1. gas-phase reaction CH3CHNH → CH3CN + H2: PBE0-D3(BJ) (remark: the same calculation in ωB97M-V missed its lab check on main-group barriers) ΔH‡ at 298 K for one step 377.5 kJ mol⁻¹, entropy of activation at 298 K and 1 bar for a single step 4 J/(mol K)
2. a-InGaZnO (In:Ga:Zn = 4:1:1), O atom (bonded to 3 In and 1 Ga at 1.89 to 2.23 Å), quenched, defect-free, sample ID 3: r2SCAN with semicore states (remark: such values missed their lab check; a learned potential made the glass) nuclear quadrupole coupling constant C_Q of ¹⁷O -1.93 MHz